Computed values

Al$_{3}$GaIn$_{2}$N$_{6}$ (space group Cm, #8), uniaxial [010] strain of +1.6%
functional: DFT (PBEsol)
first-shell In bond distance (max.): 2.172 angstrom
average lateral strain: -0.430 %

CSiO$_{4}$ (space group Cmmm, #65)
functional: DFT (PBE)
remark: doubtful
hole eff. mass (directional harmonic avg.): 2.442 m_e

WTaSSe$_{3}$ (space group Pm, #6), uniaxial [100] strain of -1.5%
functional: PBE+D3(BJ)
cell volume per atom: 19.8 Å³/atom

Pd$_{7}$Li (space group Fm$\bar{3}$m, #225)
functional: DFT (r2SCAN)
bulk modulus: 162 GPa

β-GaTe
functional: PBE+D3(BJ)
D$_{calc}$: 5.477 g/cm^3
mean nearest-neighbour (NN) spacing: 2.563 angstrom
lattice parameter along the a axis: 4.073 angstrom
lattice constant c: 16.66 angstrom
mean Te-site bond distance (CN = 3): 2.679 angstrom
observed: a = 4.06, c = 16.96 Å (GaS type); GaTe (monoclinic, C2/m): density = 5.44 g/cm³

GaCoNa$_{2}$O$_{4}$ (space group C2/m, #12), uniaxial [010] strain of +2.4%, laterally clamped
functional: PET-OMat-S+D3(BJ) (machine-learned potential)
E(ε) − E(0): 4.850 meV/atom
applied uniaxial stress (σ > 0 for tension): 6.428 GPa

In16Fe6RuNd6 (space group I4/mmm)
functional: DFT (PBE)
lattice parameter along the a axis: 9.715 angstrom
lattice constant c: 13.78 angstrom

Bi$_{2}$LiKO$_{6}$ (space group R32, #155), uniaxial [1$\bar{1}$00] strain of -3%
functional: DFT (PBEsol)
cell volume per atom: 13.4 Å³/atom